First-principles data

r²SCAN run on hexagonal Hf₂ZnB₂ (P6̄m2) finished: crystal density = 10.70 g cm⁻³, energy above the convex hull of competing phases = 110 meV atom⁻¹, cohesive energy = 5.95 eV per atom, DOS at EF = 0.49 per eV per atom
r²SCAN run on Pd7Zn (Fm-3m) finished: crystal density = 11.43 g cm⁻³, energy above the convex hull of competing phases = 9 meV atom⁻¹, cohesive energy = 3.94 eV per atom, DOS at EF = 1.61 per eV per atom